Calculated properties

tetragonal CaYNiH5 in I4mm was studied in r2SCAN, where its resistivity at 300 K of a square wire 8 nm wide in r2SCAN equals 19.6 μΩ cm.
tetragonal Sc2OsIn in P4/mmm was studied in r2SCAN, where its resistivity at 300 K of a square wire 8 nm wide in r2SCAN equals 16.5 μΩ cm.